Calculated properties

Formula	Symmetry	System	Method	Remark	Result	measured
Al4Ni3Pt	P4/mmm, No. 123	-	DFT (PBEsol)	-	cell length a 2.897 angstrom; length of lattice vector c 11.81 angstrom; density ρ 8.026 g/cc; average nearest-neighbor distance ⟨d_NN⟩ 2.506 angstrom; shortest interatomic contact 2.486 angstrom	-
C54 TiSi2	-	niobium substitutional on titanium, site fraction 1/12	DFT (PBE)	doubtful: it includes the strain energy of another functional's geometry	ΔE_sub 0.0 eV	-
Ir3Ge7-type Mo3Sb7	-	phosphorus substitutional on antimony (7-fold site), site fraction 1/28	DFT (PBEsol)	-	cell length a 9.503 angstrom; average distance from the impurity site to the 7 nearest atoms 2.795 angstrom; ΔV/V (per-atom volumes) -1.206 %	-
RuCoAl	Cmcm	-	DFT (PBEsol)	-	DOS near E_F (about ±0.2 eV) 0.932 states/eV per atom; spin polarization ratio near the Fermi energy -16.13 %; largest single-site spin moment (m_max) 1.529 μB	-
Ag(001) surface	-	t_film = 6.2 Å	SCC-DFTB (tight binding)	-	surface energy σ 1.2 J/m²	Ag (Fm-3m): mean surface energy = 1.14 J/m² (crystal-vapor)
SiC3	P-4m2, No. 115	-	DFT (LDA)	-	volume 8 Å³ per atom	-
ordered InTe0.5Se0.5	Cm, No. 8	freestanding sheet, 1-layer slab	PBE+D3(BJ)	-	average nearest-neighbor distance ⟨d_NN⟩ 2.726 angstrom; vertical height h between the lowest and highest atoms 5.819 angstrom; cell length a 4.183 angstrom; lattice constant b 21.58 angstrom	-
α-As2Te3	C2/m, No. 12	freestanding sheet, 1-layer slab	PBE+D3(BJ)	-	cleavage energy 0.6 J/m²	-
InSc2Y3P6	P3m1, No. 156	neutral phosphorus-on-yttrium antisite defect (site 3 of 3), relative to the pure elements, supercell of 48 atoms	r²SCAN+D3(BJ)-ATM	-	formation energy E_f 5.3 eV	-
ordered CdSe0.25Te0.75	P3m1, No. 156	antimony substitutional on tellurium (site 2 of 3), 16.7% Sb substitution	DFT (PBE)	doubtful	net μ_spin per cell 0.003 μB; largest single-site spin moment (m_max) 0.001 μB	-
anti-ReO3 Cu3N	-	neutral copper-site vacancy, simulation box of 32 atoms	DFT (PBEsol)	-	mean radial displacement of the defect's first coordination shell (positive outward) 0.013 angstrom; maximum atomic displacement in the host lattice 0.064 angstrom	-
Bi2S3	C2/m, No. 12	-	r²SCAN+D3(BJ)	-	formation energy per atom -0.4 eV/atom	Bi2S3 (Pnma): formation enthalpy = -34.2 kcal/mol, or -0.297 eV/atom (298 K)
GaAuLi2(110) surface	F-43m, No. 216	t_film = 10.9 Å	r²SCAN+SOC	doubtful: it includes the strain energy of another functional's geometry	surface energy σ 0.9 J/m²	-
α-ThSi2-type LaSi2	I4_1/amd, No. 141	hafnium substitutional on lanthanum, site fraction 1/10	DFT (PBE)	-	DOS near E_F (about ±0.4 eV) 0.526 states/eV per atom	-
Fe4WHf	P6_3mc, No. 186	-	PET-OMat-S (machine-learned potential)	-	C44 60.72 GPa	-
PdNiSi2	P21/m	(001) surface, 17.5 Å film	DFT (PBE)	-	electron work function 4.6 eV	-
beta-AlNi(110) surface	-	t_film = 6.1 Å	DFT (PBEsol)	-	average nearest-neighbor distance ⟨d_NN⟩ 2.436 angstrom; height difference between the highest and lowest nuclei in the film 4.201 angstrom; shortest interatomic contact 2.387 angstrom	-
Sb2STe2	C2/m, No. 12	-	DFT (PBE)	doubtful: the gap is so narrow that the bands may be crossed or inverted	calculated bandgap energy 0.1 eV	-
GaP(110) surface	-	t_film = 5.8 Å	PBE0@PBE	-	electron affinity χ 4.5 eV	electron affinity = 3.45 eV (single crystal, (110) face, cleaved surface, approximate preliminary value, photoemission)
PbBa	P2_1/m, No. 11	-	DFT (PBE)	-	cell length a 5.392 angstrom; lattice constant b 4.877 angstrom; length of lattice vector c 6.997 angstrom; density ρ 6.739 g/cc; average nearest-neighbor distance ⟨d_NN⟩ 3.436 angstrom; mean nearest-neighbour (NN) distance of barium for a coordination number of 9 3.851 angstrom	-
Ga2AlNAs2	Imm2	Sn substituting for Ga (next to 4 As), 1 in 10	DFT (PBE)	doubtful: it includes the strain energy of another functional's geometry	ΔE_sub 1.2 eV	-
ordered Ba0.5Sr0.5FI(010) surface	P2_1/m, No. 11	t_film = 9.1 Å	HSE06@PBE	-	electron affinity χ 1.5 eV	-
ordered Mg0.5Zn0.5O(11-20) surface	P3m1, No. 156	t_film = 6.6 Å	rigid-ion Morse (force field)	-	surface energy σ 1.3 J/m²	-
1T-PtSe2	-	bismuth substitutional on selenium, biaxial ε_∥ = +1.6% on (0001), doping level 1/18	PBE+D3(BJ)	-	DOS near E_F (about ±0.4 eV) 0.265 states/eV per atom	-
Pt4Se3S3Te2	-	sheet	HSEsol	doubtful	electron affinity χ 4.7 eV	-
PtSeTe(11-20) surface	P3m1, No. 156	t_film = 11.8 Å	DFT (PBEsol)	-	average nearest-neighbor distance ⟨d_NN⟩ 2.515 angstrom; height difference between the highest and lowest nuclei in the film 9.832 angstrom; shortest interatomic contact 2.413 angstrom	-
Janus PtSSe	P3m1, No. 156	freestanding sheet, 3L	DFT (r2SCAN)	doubtful: so small a gap may close between the k-points	calculated bandgap energy 0.1 eV	-
Ge2Si	P3m1, No. 156	neutral silicon-site vacancy (site 4 of 4), 36-site supercell, μ_Si at the Si-rich limit	DFT (LDA)	doubtful: it includes the strain energy of another functional's geometry	formation energy E_f 3.1 eV	-
Nb2AsPO10	P-4m2, No. 115	-	DFT (PBE)	-	density ρ 4.097 g/cc; average nearest-neighbor distance ⟨d_NN⟩ 1.663 angstrom; cell length a 6.615 angstrom; length of lattice vector c 4.184 angstrom; mean nearest-neighbour (NN) distance of phosphorus for a coordination number of 4 1.555 angstrom	-
SnMgAs2(11-20) surface	R3m, No. 160	t_film = 4.3 Å	DFT (PBE)	-	surface energy σ 0.4 J/m²	-
ordered Ta0.5Nb0.5WC2	P3m1, No. 156	neutral niobium-on-tantalum antisite defect, relative to the pure elements, supercell of 32 atoms	MACE-MPA-0 (machine-learned potential)	-	formation energy E_f 0.2 eV	-
α-NiS(11-20) surface	-	t_film = 3.4 Å	DFT (r2SCAN)	-	average nearest-neighbor distance ⟨d_NN⟩ 2.211 angstrom; height difference between the highest and lowest nuclei in the film 2.004 angstrom; shortest interatomic contact 2.211 angstrom	-